First-principles data

PBEsol gives a single Pd atom adsorbed on Pt(110) (remark: the same calculation in r2SCAN+rVV10 missed its lab check on barriers) a hopping diffusion barrier in the easiest direction of 0.787 eV, a hopping diffusion barrier in the second easiest direction of 1.506 eV and a barrier for exchange with a surface atom of 0.966 eV.
PBEsol predicts that C at the coincidence interface between Ru(0001) and bcc Ta(110) (one solute atom per 0.76 nm², matched at 6:5 surface cells, rotated by 19.5°, Ta strained by 0.2% and -1.8%) (remark: the same calculation in r2SCAN missed its lab check; an idealized interface, with no sites tried inside the Ta; the conductor would break within itself first) has a Rice-Wang change in the work of separation per solute atom (negative if embrittling) (solute on the Ta fracture surface) of -0.93 eV.
rev-vdW-DF2 predicts that the reaction Mo(N(CH3)2)4(NH)* → Mo(HN(CH3)2)(N(CH3)2)3N* on Mo/N-terminated β-Mo2N(001) has a N-H distance in the transition state (breaking bond) of 1.23 Å, a N-H distance in the transition state (forming bond) of 1.42 Å, a magnitude of the transition state's imaginary frequency (rigid slab) of 1188 cm-1, a net Bader charge on the adsorbate in the transition state of -1.29 e and a zero-point correction to the forward barrier of -0.11 eV.
r²SCAN+rVV10 predicts that wurtzite AlN with a B cation site fraction of 25% and every dopant column along c fully occupied (stress-free, Al36B12N48 cell) has a volume per cation site of 18.28 Å³, a c/a ratio of 1.597 and a mean internal parameter u of 0.3827.
r²SCAN-D4//ωB97X-D3(BJ) predicts that the gas-phase dissociative electron attachment e⁻ + Ru(EtCp)Me(CO) → RuMe(CO)⁻ + EtCp (remark: not checked against measurements; a ground state's spin is unsure) has a thermochemical threshold energy at 0 K of 2.49 eV.
collision-limit rate theory on r²SCAN-D4//ωB97X-D3(BJ) predicts that the gas-phase conversion of RhCl3 to Rh(CH3O)Cl2 via protonolysis by CH3OH with release of HCl (remark: the same calculation in ωB97M-V missed its lab check on rates; no saddle was found, and the real rate may be far lower; a ground state's spin is unsure) has a log10 of an upper bound on the rate constant in cm³ molecule⁻¹ s⁻¹ (100 °C, high-pressure limit) of -10.2, a log10 of an upper bound on the rate constant in cm³ molecule⁻¹ s⁻¹ (200 °C, high-pressure limit) of -10.2, a log10 of an upper bound on the rate constant in cm³ molecule⁻¹ s⁻¹ (300 °C, high-pressure limit) of -10.1 and a log10 of an upper bound on the rate constant in cm³ molecule⁻¹ s⁻¹ (400 °C, high-pressure limit) of -10.1.
PBE0-D3(BJ)/SMD//B3LYP-D4 gives the reaction H2O + GeF(GeH3)3 → GeH4 + GeF(OH)(GeH3)2 in aqueous solution (undissociated molecules at 1 mol/L in pure water, no explicit solvent) (remark: checked against only a few measurements) a Gibbs energy of reaction at 25 °C of -0.2 kJ/mol.
LAK on r²SCAN geometries gives an H atom (neighbours Ga at 1.58 Å (which has 3 O); nearest O at 2.71 and 2.82 Å) at an O vacancy holding two H (charge +1; as one H on metal and a hydroxyl; the missing O was bonded to 2 In and 1 Ga; nearest metals Ga at 1.9 Å, In at 2.4 Å, In at 2.5 Å, Zn at 3.2 Å and Zn at 3.7 Å) in amorphous In-Ga-Zn oxide (In:Ga:Zn = 5:1:6) (remark: not checked against measurements; a learned potential made the glass; this form is never the stable one in HSE06) an isotropic ¹H hyperfine coupling of 36.8 MHz, a principal ¹H hyperfine value (smallest in size) of 31.4 MHz, a principal ¹H hyperfine value (middle in size) of 32.4 MHz and a principal ¹H hyperfine value (largest in size) of 46.6 MHz.
PBEsol + Boltzmann transport with a constant mean free path gives the barium osmium phosphide BaOs2P2 (I4/mmm) (r2SCAN structure) (remark: the same calculation in r2SCAN missed its lab check; so anisotropic that a polycrystal's value can lie far from the mean) an ordinary weak-field Hall coefficient at 295 K (negative if electron-like) (field along a) of 3.71 ×10⁻¹⁰ m³/C, an ordinary weak-field Hall coefficient at 295 K (negative if electron-like) (field along c) of -0.024 ×10⁻¹⁰ m³/C and an ordinary weak-field Hall coefficient at 295 K (negative if electron-like) (averaged over directions) of 2.47 ×10⁻¹⁰ m³/C.
a mean-field microkinetic model on r²SCAN+rVV10//rev-vdW-DF2 (worse than guessing on published processes) gives thermal ALD of TiAl on Al-terminated γ-TiAl(110) from Ti(N(CH3)2)4, then Al(CH3CH(CH2)CH3)3 (doses: 10 Pa for 2 s then 100 Pa for 10 s, with 5 s purges) (remark: this model missed its lab check; the model has no sink for the precursor's carbon, so any that stays limits growth; saturation is unsure, as dense layers rebuild the surface; the slab's lower magnetic state isn't used; no growth of TiAl, with solid TiC favoured; that may be false, as this functional puts deposition too far uphill) a net Al growth per cycle (100 °C) of 0.00 atoms/nm² and a net Ti growth per cycle (100 °C) of 0.00 atoms/nm².
PBE0-D3(BJ)//ωB97X-D3(BJ) gives the gas-phase dissociative electron attachment e⁻ + GeMe(CF3) → Ge(CF3) + CH3⁻ (remark: not checked against measurements) a thermochemical threshold energy at 0 K of 2.84 eV.
HSE06 ΔSCF on r²SCAN geometries gives an In atom (with a share of the trapped electrons; neighbours O at 2.09, 2.13 and 2.17 Å; nearest metal Ga at 2.73 Å; 1.41 Å from the defect) at an O vacancy (charge 0; the missing O was bonded to 2 In and 1 Ga; nearest metals In at 1.4 Å, Ga at 1.7 Å, In at 2.2 Å, Ga at 3.7 Å and Ga at 3.7 Å) in a-InGaZnO4 (remark: not checked against measurements; a learned potential made the glass) a core-level In 3d binding-energy shift (relative to its element's mean in the defect-free film) of -0.27 eV.
HSE06 predicts that P_i in periclase (MgO) (in the lowest form on its migration path) (remark: not checked against measurements) has a lowest principal value of the elastic dipole (positive if it expands the crystal) (charge -1, Fermi level at the valence band top) of 33.7 eV, a middle principal value of the elastic dipole (positive if it expands the crystal) (charge -1, Fermi level at the valence band top) of 38.8 eV and a highest principal value of the elastic dipole (positive if it expands the crystal) (charge -1, Fermi level at the valence band top) of 38.8 eV.
r²SCAN ΔSCF on r²SCAN+rVV10 geometries predicts that a surface Hf atom (bonded to 6 O, and to Ru of the adsorbate; 1.6 Å below the adsorbate-free surface's top heavy atom) beside the adsorbed product of the step O-H* + Ru(EtCp)(dmpd) → O-Ru(EtCp)* + Hdmpd (dmpd = 2,4-dimethylpentadienyl) on HfO2(-111) (monoclinic, hydroxylated, 2.3 terminal OH nm⁻² + 2.3 bridging OH nm⁻²) (coverage 0.76 per nm²) (remark: its lab check passed, but had no case like this; the product may have lower forms; less sure for a transition metal in a compound) has a core-level Hf 4f7/2 binding-energy shift (relative to the substrate's own line) of -0.34 eV, an initial-state part of the Hf 4f7/2 shift (relative to the substrate's own line) of -0.18 eV and a final-state (screening) part of the Hf 4f7/2 shift (relative to the substrate's own line) of -0.16 eV.
r²SCAN+rVV10//rev-vdW-DF2 predicts that the reaction cyclo[CCHCHCHCH]* → CHCHCHCHC* on Si-terminated tetragonal MoSi2(112) (remark: the same calculation in rev-vdW-DF2 missed its lab check; the barrier may be too low, as DFT didn't follow the whole path) has an activation barrier from the adsorbed reactant of 0.77 eV.
r²SCAN+rVV10 predicts that tricarbonyl(trimethylenemethane)ruthenium adsorbed on a full inhibitor layer of acetic acid (bound by AcOH + OH* → C2H3O2* + H2O; 5.4 per nm²) on amorphous Al2O3 surface with an OH density of 7.2 nm⁻² (1.11 nm² cell) (remark: not checked against measurements; one patch of a glass that a learned potential made; the reference layer relaxed to a lower form; the slab has a lower form) has a molecular adsorption energy (negative if bound) of -0.55 eV.